crystal	space group	case	functional	remark	result
Cd3BeS2Te2	Pm	-	MACE-MPA-0 (machine-learned potential)	-	formation energy per atom -0.52 eV atom⁻¹
C10H9BrClNO2	P2_1	at 8 gigapascals	LDA	-	average electron effective mass 1.97 m_0
Fe3Cu2	R-3m	-	MACE-MPA-0 (machine-learned potential)	not the ground state; without LO-TO splitting	highest-frequency Γ mode without LO–TO splitting 206 1/cm
TiMoPd4	C2/m	-	r2SCAN	-	formation energy per atom -0.37 eV atom⁻¹